DFT results

- Mo2S3Te (P-6m2), P3m1 order with 12% unlike pairs: WC (remark: doubtful: it includes the strain energy of another functional's geometry) energy relative to the P3m1 ordering with 14% unlike pairs 8.185 meV atom⁻¹